The (110) surface of orthorhombic lithium metasilicate (Li2SiO3) in Cmc2_1 (slab thickness = 4.7 Å) was studied in GGA-PBEsol, where its surface energy γ equals 0.99 J m-2.

Within r²SCAN, orthorhombic KNaPdS2 in Cmc2_1 (remark: doubtful) is found to have a hole conductivity effective mass (directional harmonic mean) of 2.314 m₀.

Within r2SCAN+D3(BJ)-ATM+SOC, a neutral hafnium-site vacancy (V_Hf) (next to 2 S and 4 Se) in triclinic Hf4SSe4Te3 in P1 (pure-element reservoirs, 24-atom supercell) (remark: doubtful: it includes the strain energy of another functional's geometry) is found to have a defect formation enthalpy ΔH_f of 7.00 eV.

Platinum at the silver position (Pt_Ag) (next to 3 Te) in hexagonal Rb2Ag2SeTe in P-6m2 (1/8 substitution) was studied in HSE (remark: doubtful), where its total magnetic moment per cell equals 0.000 μB and its maximum local spin moment equals 0.000 μB.

The (100) surface of tetragonal SrCa2Ga2 in I4/mmm (slab thickness = 7.3 Å) was studied in HSEsol, where its WF equals 2.91 eV.

An isolated sheet of rhombohedral Sb2SSe2 in R-3m (2-layer) was studied in DFT-LDA, where its conduction band minimum below the vacuum level equals 5.22 eV.

orthorhombic Co5PdNi6 in Cmmm was studied in GGA-PBEsol, where its N(E) within ~0.4 eV of E_F equals 1.152 states/eV per atom, its degree of spin polarisation around E_F equals -68.59 % and its maximum local spin moment equals 1.824 μB.

monoclinic Sn3Ge5Se8 in Cm was studied in rev-vdW-DF2, where its effective mass of electrons equals 0.22 m₀.